DFT results

compound; symmetry; case; method; average volume per atom [Å³ per atom]
ordered Si0.5Sn0.5; P63mc; +1.5% biaxial strain in the (0001) plane; PBEsol; 27.5